Computed values

crystal & symmetry & case & experiment & method & remark & result \\
\hline
HF$_2$⁻ attack on cluster-modeled low-k organosilicate (Si(CH$_3$)(OH)$_2$-OSi(OH)$_3$) in water with Si-O bond rupture & - & plus 3 explicit H2O, etchant conc. 1 M, proceeding associatively & - & r2SCAN-D4/SMD//B3LYP-D4 & this method missed its lab check & Gibbs energy of the reactant complex relative to the separated reactants (25 °C) -16.3 kJ/mol; Gibbs energy of the first transition state relative to the separated reactants (Si-F forms and H transfer, 25 °C) 33.1 kJ/mol; Gibbs energy of the first intermediate relative to the separated reactants (adduct, 25 °C) 30.6 kJ/mol; Gibbs energy of the second intermediate relative to the separated reactants (adduct, 25 °C) 32.3 kJ/mol; Gibbs energy of the third transition state relative to the separated reactants (Si-O breaks, 25 °C) 36.7 kJ/mol; Gibbs energy of the product complex relative to the separated reactants (25 °C) -11.9 kJ/mol \\
one excess H2O in molecular or dissociated (2 OH) form in a-InGaZnO$_4$ generated by melt quenching at 3 K/ps & - & mean over sites beside voids, Fermi level at the conduction band minimum, against water vapour & - & HISS & a learned potential made the glass; not checked against measurements, and a related check on crystals missed; without dispersion & formation energy (charge 0, as two hydroxyls) -1.08 eV; formation energy (charge 0, as a whole molecule) -0.36 eV \\
a-Al$_2$O$_3$ slab with 7.2 surface OH per nm² & - & reaction GeH4 → GeH3* + H* (with the H going to the surface's O), 1.11 nm² supercell & - & ωB97M-V//r2SCAN+rVV10 & r2SCAN+rVV10 missed its lab check on barriers; includes a surface proton's move; one patch of a glass that a learned potential made; the slab has a lower form & activation barrier (from the adsorbed state) 1.81 eV \\
adsorbed H atoms on the Si-terminated RhSi(011) facet, MnP prototype, axis order b < a < c & - & surface cell area 1.58 nm² & - & rev-vdW-DF2 & - & work function (12.6 per nm²) 5.13 eV; mean Bader charge per adsorbate (12.6 per nm²) -0.30 e; work function (15.2 per nm²) 5.16 eV; mean Bader charge per adsorbate (15.2 per nm²) -0.26 e; work function (17.7 per nm²) 4.93 eV; mean Bader charge per adsorbate (17.7 per nm²) -0.25 e \\
gas-phase ion-pair formation e⁻ + Al(allyl) → Al⁺ + allyl⁻ + e⁻ & - & - & - & r2SCAN-D4//ωB97X-D3(BJ) & not checked against measurements & thermochemical threshold energy at 0 K 8.38 eV \\
TiSi2 & Fddd & (011) surface, outer planes as cut: Ti2/Si2/Si2/Ti2 at depths of 0.0/1.0/2.0/3.0 Å, axes: 4.8 × 8.3 × 8.5 Å & TiSi2 (Fddd): work function = 3.95 eV & optB88-vdW//rev-vdW-DF2 & not checked against measurements & work function 3.2 eV \\
perovskite SrTiO3 with 1 Hf for Ti in 4 formula units & - & stress-free, space group P1, pseudocubic axes a ≤ b ≤ c & - & GGA-PBEsol & not checked against measurements & lattice constant a 3.921 Å; lattice constant b 3.926 Å; lattice constant c 3.979 Å; volume per formula unit 61.24 Å³; mean bond angle at the anions that join octahedra 166.6 degrees; largest deviation of a cell angle from 90° 0.1 degrees \\
two-atom system of uncharged Br and Y in free space & - & lowest potential curve found, separated-atom asymptote set to zero & - & scalar-relativistic MP2 & not checked against measurements; less sure, as one determinant describes the pair poorly & interaction energy (1.2 Å apart) 82.99 eV \\
a-SiO$_2$ slab with 4.1 surface OH per nm² & - & reaction O-H* + Zr(NMe2)4 → O-Zr(NMe2)3* + HNMe2 (Zr(NMe2)4 = tetrakis(dimethylamido)zirconium) at a full inhibitor layer of acetic acid (bound by AcOH + OH* → C2H3O2* + H2O; 3.4 per nm²), less one molecule per cell,, 1.45 nm² supercell & - & HSE06-D3(BJ)//r2SCAN+rVV10 & not checked against measurements; one patch of a glass that a learned potential made; the slab has a lower form & reaction energy (from the separated reactants to the adsorbed products) -2.30 eV; reaction energy (from the separated reactants to the separated products) -1.53 eV \\
gaseous CoCp(CO) & - & name: carbonyl(cyclopentadienyl)cobalt & - & ωB97X-D3(BJ) & - & Hirshfeld charge on the Co atom 0.15 e; Hirshfeld charge on the cyclopentadienyl ligand -0.13 e; Hirshfeld charge on the carbonyl ligand -0.02 e; Hirshfeld spin population on the Co atom 1.88; Hirshfeld spin population on the cyclopentadienyl ligand 0.14; Hirshfeld spin population on the carbonyl ligand -0.02 \\
*CH$_3$C(C)CHC(CH$_3$)CH$_2$O + *O → *CH$_3$C(C)CHC(CH$_3$)CHO + *OH on Ru(0001) & - & - & - & RPBE//rev-vdW-DF2 & - & activation barrier from the separately adsorbed reactants 1.83 eV \\
the reaction cyclo[CH2CH2CH2CHCH]* → cyclo[CH2CH2CHCHCH]* + H* on Cu(111) & - & - & - & harmonic transition-state theory on RPBE//rev-vdW-DF2 & the reactant is unbound in this method, so this means little & log10 of the forward rate constant in s⁻¹ (200 °C) -0.5; log10 of the forward rate constant in s⁻¹ (300 °C) 1.9; log10 of the forward rate constant in s⁻¹ (400 °C) 3.6 \\